Within transition-state theory on HSE06-D3(BJ)//r2SCAN+rVV10, the reaction O-H* + RuO4 → O-RuO3(OH)* at a full inhibitor layer of (dimethylamino)trimethylsilane (bound by SiMe3(NMe2) + H* → SiC3H9* + C2H7N; 2.8 per nm²), less one molecule per cell, on amorphous SiO2 with 4.1 OH/nm² (1.45 nm² cell, gas at 10 Pa) (remark: not checked against measurements; one patch of a glass that a learned potential made; the slab has a lower form; with estimated vibrations) is found to have a log10 of the rate constant from the adsorbed state in s⁻¹ at 250 °C of -3.4.
Within transition-state theory on optB88-vdW//r2SCAN+rVV10, the reaction [C2H5S]* + HfCl4 → Cl* + [C2H5S]HfCl3 at a full inhibitor layer of ethanethiol (bound by EtSH + OH* → C2H5S* + H2O; 3.3 per nm²) on amorphous HfO2 with 6.7 OH/nm² (1.19 nm² cell, gas at 10 Pa) (remark: not checked against measurements; from a constrained structure, not a true saddle; one patch of a glass that a learned potential made; the constraint may raise the top; the products lie above the transition state; with estimated vibrations) is found to have a log10 of the rate constant from the adsorbed state in s⁻¹ at 250 °C of 4.6.
Within transition-state theory on rev-vdW-DF2//r2SCAN+rVV10, the reaction Mo(CO)6 → Mo(CO)5* + CO at a full inhibitor layer of butyltrihydroxysilane (bound by Si(nBu)(OH)3 + NH2* → SiC4H11O3* + NH3; 3.4 per nm²) on amorphous Si3N4, surface groups: 4.3 NH2/nm² + 4.3 NH/nm² (1.16 nm² cell, gas at 10 Pa) (remark: not checked against measurements; from a constrained structure, not a true saddle; its edge-sharing tetrahedra may be unusually reactive; one patch of a glass that a learned potential made; the slab has a lower form; with estimated vibrations) is found to have a log10 of the rate constant from the adsorbed state in s⁻¹ at 250 °C of -30.9.